{"formula": "As2 Cd2 Ge1 P2 Si1", "sg": "P1", "xc": "vdW-DF3-opt2", "remark": "doubtful: it includes the strain energy of another functional's geometry", "ΔH_mix relative to CdSiPAs (Cc) and CdGePAs (Cc) [meV atom⁻¹]": 0.329}